Task: estimate the LDA (VWN) result for IrNiSi2 in P4mm.
Answer: density of states within about 0.2 eV of the Fermi level 0.402 states/eV per atom and mean Fermi velocity 4.368 10⁵ m/s

In the lab, Al2O3 (α, R-3c) at ambient pressure shows a band gap of 8.8 eV (300 K).
Q: What does HSE06@PBE give for α-alumina (P = 5 GPa)?
A: The calculated smallest direct gap is 8.236 eV.

Q: What does PBE give for Hf2Nb3N5 in R-3m (at 10 GPa)?
A: The density of states within about 0.2 eV of the Fermi level is 0.386 states/eV per atom.

Q: What does r2SCAN give for Li5SbO in F-43m (with the lattice vectors of Li5BiO)?
A: The calculated band gap is 1.2 eV.

Q: What does SevenNet-l3i5 (machine-learned potential) give for Mn6SnGe in P4/mmm (+0.5% strain applied along the [100] axis) (remark: not the ground state)?
A: The energy relative to the unstrained cell is 0.154 meV/atom and the uniaxial stress, positive in tension is 0.720 GPa.

Task: estimate the r2SCAN+rVV10 result for SnSiO4 in Cmmm (+1% biaxial strain in the (010) plane).
Answer: electron effective mass 0.28 electron masses

Task: estimate the PBE result for Zn2SeTe in R3m.
Answer: volume 27 Å³ per atom

Q: What does MACE-MPA-0 (machine-learned potential) give for Pb2ZrSnO6 in Pmm2?
A: The volume is 15 Å³ per atom.